Simulation summary

Formula & System & Theory & Remark & Core-level N 1s binding-energy shift (relative to N bonded to 2 C and Ta in gaseous Ta(NMe2)5, a mean over 5 such atoms) [eV] & Initial-state part of the N 1s shift (relative to N bonded to 2 C and Ta in gaseous Ta(NMe2)5, a mean over 5 such atoms) [eV] & Final-state (screening) part of the N 1s shift (relative to N bonded to 2 C and Ta in gaseous Ta(NMe2)5, a mean over 5 such atoms) [eV] \\
\hline
OH-terminated amorphous HfO$_{2}$ (6.7 OH nm⁻²) & N atom (bonded to 2 C and Ta; one of 4 alike) of intact adsorbed Ta(NMe2)5, at a coverage of 0.84/nm² & r2SCAN ΔSCF on r2SCAN+rVV10 geometries & not checked against measurements; one small patch, and a learned potential made the glass; a bond of the surface opens & -0.52 & 0.38 & -0.90 \\